First-principles data

r2SCAN ΔSCF on r2SCAN+rVV10 geometries predicts that a surface Ti atom (bonded to 5 N and H; 0.1 Å below the adsorbate-free surface's top heavy atom) beside the adsorbed product of the step Si2H6 → SiH3* + SiH3* on bare, unpassivated (100) TiN (0.86 nm⁻² coverage) (remark: its lab check passed, but had no case like this; the product may have lower forms) has a Ti 2p3/2 chemical shift referenced to the substrate's own Ti 2p3/2 line of -0.04 eV, a Ti 2p3/2 XPS shift due to initial-state effects, measured from the substrate's own peak of 0.01 eV and a final-state contribution to the Ti 2p3/2 core-level shift relative to the substrate peak of -0.05 eV.
PBEsol ΔSCF on r2SCAN+rVV10 geometries gives a surface Ti atom (bonded to 8 Si, and to N of the adsorbate; 0.1 Å above the adsorbate-free surface's top heavy atom; one of 2 alike) beside intact adsorbed HfCp(NMe2)3 on clean (001) face of TiSi2 in the C54 structure (0.64 nm⁻² coverage) (remark: its lab check passed, but had no case like this; the thin slab distorts; the surface is metastable, as it has a lower form; partly dissociated, with a bond stretched by over 18%; at best metastable, as a reacted form is lower) a Ti 2p3/2 chemical shift referenced to the substrate's own Ti 2p3/2 line of 0.68 eV.